With EAM (force field), we obtain for Fe$_{7}$Co (Fmmm, no. 69) a lowest zone-center optical phonon frequency (negative if imaginary) of 101.2 cm⁻¹.
Calculations on Sn substituting for Al (site 7 of 7) in Al7As5Sb2 (R3m) (1 in 21) with DFT (PBEsol) (remark: doubtful) yield a net spin magnetisation per cell of 0.319 μB and a max. atomic spin moment m$_{s}$ of 0.050 μB.
With DFT-LDA, we obtain for a (101)-oriented surface of Ru$_{2}$ZnAl$_{3}$ (P4/mmm, no. 123) (film 11.7 angstroms in thickness) (remark: doubtful: it includes the strain energy of another functional's geometry) an E$_{surf}$ of 2.6 J/m2.
Calculations on a (11$\bar{2}$0)-oriented surface of calcium zinc oxysulfide (P6$_{3}$mc, no. 186) (film 7.5 angstroms in thickness) with HSE06 hybrid DFT yield an E$_{vac}$ − E$_{CBM}$ of 2.0 eV.
Calculations on a neutral In vacancy in InSn2Se4 (I-42d) (28-atom cell, from the pure elements) with DFT (PBEsol) yield a ΔE$_{f}$ of 2.0 eV.
Calculations on a (010)-oriented surface of Hf$_{2}$NiP (P2$_{1}$/m, no. 11) (film 5.3 angstroms in thickness) with r2SCAN meta-GGA (remark: doubtful: it includes the strain energy of another functional's geometry) yield an E$_{surf}$ of 2.4 J/m2.
Calculations on In$_{3}$GaAl$_{4}$SbAs$_{7}$ (Pm, no. 6) with MACE-MPA-0 (machine-learned potential) yield a v$_{L}$ (polycrystal) of 4.458 km s⁻¹, a polycrystalline shear wave velocity of 2.323 km s⁻¹ and a Θ$_{D}$ (elastic) of 260.1 K.
With r2SCAN+D3(BJ), we obtain for C substituting for O (site 1 of 4) in CaAl4O7 (C2/c) (1 in 28) a net spin magnetisation per cell of 2 μB and a max. atomic spin moment m$_{s}$ of 1.038 μB.
With DFT (PBEsol), we obtain for MgCu$_{2}$SiS$_{2}$Se$_{2}$ (Fmm2, no. 42) (remark: doubtful) a total (electronic + ionic) dielectric constant of 10.
Calculations on a (110)-oriented surface of Mg$_{2}$La$_{3}$Ag (P4/mmm, no. 123) (film 11.0 angstroms in thickness) with DFT (PBEsol) yield a density of states within about 0.2 eV of the Fermi energy of 1.152 states/eV per atom.
With r2SCAN+D3(BJ), we obtain for a substitutional P impurity at the S site (site 5 of 6) in Mo$_{2}$SnS$_{6}$ (P3m1, no. 156) (site fraction 1/24) a cell parameter a of 3.317 Å, a c-axis lattice parameter of 18.17 Å, a mean dopant-site bond length (CN = 3) of 2.435 Å and a ΔV/V (per-atom volumes) of -0.543 %.
Calculations on Sr$_{2}$ZnO$_{3}$ (C2/c, no. 15) with r2SCAN meta-GGA yield a calculated minimum direct band gap of 3.141 eV.
With r2SCAN+D3(BJ), we obtain for Al2MoW4 (R-3m) a volume per atom of 15 Å3/atom.
Calculations on Mg$_{3}$Hf$_{3}$Zr (P6$_{3}$/m, no. 176) with OFR2 (remark: doubtful: it includes the strain energy of another functional's geometry) yield a ΔE$_{f}$ of 0.1 eV per atom.
With BLYP, we obtain for a neutral missing In atom (site 5 of 5) in In$_{5}$GaP$_{5}$As (Pmm2, no. 25) (24-site supercell, all Δμ = 0 relative to the elemental phases) (remark: doubtful: it includes the strain energy of another functional's geometry) a ΔE$_{f}$ of 2.4 eV.
With r2SCAN meta-GGA, we obtain for the (100) surface of V2O3 (C2/m) (19.9 Å film) an E$_{surf}$ of 1.4 J/m2.
With rMS-RPBEl, we obtain for a substitutional Zr impurity at the Fe site in iron monoboride (Cmcm, no. 63) (site fraction 1/12) a density of states within about 0.4 eV of the Fermi energy of 0.544 states/eV per atom, a spin polarisation of the electronic states near the Fermi level of -29.93 %, a net spin magnetisation per cell of 13.82 μB and a max. atomic spin moment m$_{s}$ of 1.484 μB.
With optB88-vdW, we obtain for a substitutional Zn impurity at the Ga site in Ca$_{4}$Ag$_{2}$InGa (R$\bar{3}$m, no. 166) (site fraction 1/4) a density of states within about 0.4 eV of the Fermi energy of 0.650 states/eV per atom.
Calculations on Ir$_{4}$AlIn$_{2}$Sn$_{3}$ (P2/m, no. 10) with r2SCAN+rVV10 yield a density of states within about 0.4 eV of the Fermi energy of 0.314 states/eV per atom and a mixing energy relative to Ir$_{4}$In$_{3}$Sn$_{3}$ and Ir$_{4}$Al$_{3}$Sn$_{3}$ in the P2/m structure of -19.34 meV atom⁻¹.
Calculations on a (110)-oriented surface of MoRh$_{3}$Al$_{2}$ (P4/mmm, no. 123) (film 8.1 angstroms in thickness) with HSE06 hybrid DFT yield a calculated bandgap of 0.0 eV.
With HSE06 hybrid DFT, we obtain for a substitutional Bi impurity at the Sb site in Sr$_{3}$BSbO$_{3}$ (P6$_{3}$/mmc, no. 194) (site fraction 1/6) (remark: doubtful: it includes the strain energy of another functional's geometry) a substitution energy of 0.4 eV.
Calculations on a substitutional Ga impurity at the Sn site in La$_{6}$SnBi (P4/mmm, no. 123) (site fraction 1/4) with r2SCAN+SOC yield a density of states within about 0.4 eV of the Fermi energy of 1.184 states/eV per atom.
Calculations on Mg$_{2}$ScZn (I4/mmm, no. 139) with r2SCAN meta-GGA yield a cell parameter a of 4.553 Å, a c-axis lattice parameter of 15.59 Å, a volumetric mass density of 3.266 g cm⁻³, a ⟨d$_{NN}$⟩ of 2.895 Å and a shortest interatomic distance d$_{min}$ of 2.786 Å.
Calculations on a (101)-oriented surface of Y$_{2}$Sc$_{4}$Sn$_{3}$O$_{2}$ (I4/mmm, no. 139) (film 8.5 angstroms in thickness) with r2SCAN meta-GGA yield an E$_{vac}$ − E$_{CBM}$ of 2.9 eV.
With HSE06 hybrid DFT, we obtain for Mn$_{2}$Pt$_{5}$Zn (Pbam, no. 55) a magnetization M of 1.2 μB per atom.
With DFT-LDA, we obtain for Cd substituting for Sb (9-fold site) in Ti2SiSb3 (P-4m2) (1 in 12) (remark: doubtful: it includes the strain energy of another functional's geometry) a substitution energy of 1.2 eV.
Calculations on a (001)-oriented surface of SrBiAs (Cmcm, no. 63) (film 10.8 angstroms in thickness) with r2SCAN+D3(BJ)+SOC (remark: doubtful: it includes the strain energy of another functional's geometry) yield an E$_{surf}$ of 0.6 J/m2.
Calculations on La4Ni3PdZn2 (Cm) with MACE-MPA-0 (machine-learned potential) yield a bulk modulus B$_{0}$ of 63 GPa.
With PET-OMAD-S (machine-learned potential), we obtain for a neutral missing Nb atom (site 1 of 5) in TaNb$_{7}$AsP$_{7}$ (P2, no. 3) (32-site supercell, all Δμ = 0 relative to the elemental phases) a ΔE$_{f}$ of 4.0 eV.
With r2SCAN meta-GGA, we obtain for the (101) surface of CaCo2Sn2 (I4/mmm) (3.9 Å film) a ⟨d$_{NN}$⟩ of 2.595 Å, a separation of the film's two opposite outermost atomic planes of 3.372 Å and a shortest interatomic distance d$_{min}$ of 2.453 Å.
With r2SCAN meta-GGA, we obtain for a (100)-oriented surface of CaY$_{2}$O$_{2}$ (I4/mmm, no. 139) (film 5.8 angstroms in thickness) (remark: doubtful) a density of states within about 0.2 eV of the Fermi energy of 0.483 states/eV per atom.
Calculations on Fe$_{4}$PdPtB$_{4}$ (P4/m, no. 83) with rMS-RPBEl yield a calculated bandgap of 0.0 eV.